PBEsol predicts that grain-boundary diffusion of Ge along the Σ11 (113)[1-10] symmetric tilt boundary of fcc Cu (remark: the same calculation in r2SCAN missed its lab check) has an energy of substitutional Ge relative to the lowest-energy Ge configuration there of 0.00 eV and an E(Ge_Cu + V_Cu pair) − E(most stable Ge state there) of 0.90 eV.

rev-vdW-DF2//r²SCAN+rVV10 gives the reaction O-H* + TiCp(NMe2)3 → O-Ti(C5H5)(NMe2)2* + HNMe2 (first ligand exchange) on hydroxylated Al2O3(0001) of the α phase, with 15.3 bridging OH groups per nm² (1.37 nm² cell) (remark: not checked against measurements; other bonds change too) an E_rxn (non-interacting reactants to non-interacting products) of -0.04 eV.